Crystal	Space group	Case	Method	Remark	Result
Al3Ga5N4P4	R3m, rhombohedral	-	DFT-PBEsol	-	formation energy -0.4 eV per atom
Au3Li2La	P4/mmm, tetragonal	-	DFT (LDA)	-	electronic density of states near the Fermi level (within about 0.2 eV) 0.529 states/eV per atom
Ru2BaGeP	I4mm, tetragonal	-	DFT-PBEsol	-	bulk modulus K 80 GPa
CuNi2Rh4Co	P4mm, tetragonal	in the unit cell of CoPt4Ni2Cu	PET-OMat-S (machine-learned potential)	-	C44 101.1 GPa; ν_VRH 0.285; v_L (polycrystal) 4.847 km/s; polycrystalline transverse sound velocity 2.658 km/s; elastic Debye temperature θ_D 370.7 K
MnCuNaSe2	Cm, monoclinic	(001)-plane biaxial strain: +1.6%, cell clamped out of plane	PBEsol+DMFT	-	theoretical band gap 1.3 eV
Ni4CoFe	C2/m, monoclinic	-	DFT-PBEsol	-	average volume per atom 10 A^3/atom
Zn2SSe	Cm	+0.5% uniaxial strain along [100]	MS2	-	directionally averaged hole effective mass (harmonic mean) 0.416 m_e
C5H8Te3	C2/c, monoclinic	-	HISS+SOC	-	theoretical band gap 1.7 eV
Mg2Ga2S5	P-3m1	-1% biaxial strain in the (0001) plane	sX-LDA	-	theoretical minimum direct band gap 2.175 eV; E(ε) − E(0) 2.375 meV per atom; mean in-plane stress σ_∥ (positive = tensile) -1.727 GPa
C4H8N2S2	C2/c, monoclinic	-	DFT-HSE06	-	theoretical minimum direct band gap 5.173 eV
CrTa2HfC4	C2/m, monoclinic	-	MACE-MPA-0 (machine-learned potential)	-	formation energy -0.6 eV per atom
C3Si	Pmma, orthorhombic	+4.5% isotropic strain within the (001) plane	r2SCAN-L	-	E(ε) − E(0) 55.50 meV per atom; mean in-plane stress σ_∥ (positive = tensile) 23.03 GPa
CaZrN2	R-3m	-	vdW-DF3-opt2	-	average volume per atom 13 A^3/atom
MoCuCo	P21/m	-	DFT-PBEsol	without LO-TO splitting	ω_max(Γ) 277 cm⁻¹
ZrSeTe	I212121, orthorhombic	+1% [010] uniaxial strain, lateral dimensions fixed	evGW0@r2SCAN	-	theoretical minimum direct band gap 2.728 eV; median of the optical transition energies 5.150 eV
Ru2LaGeSi	I4mm, tetragonal	+2.25% isotropic strain within the (001) plane	DFT-r2SCAN	-	theoretical band gap 0.0 eV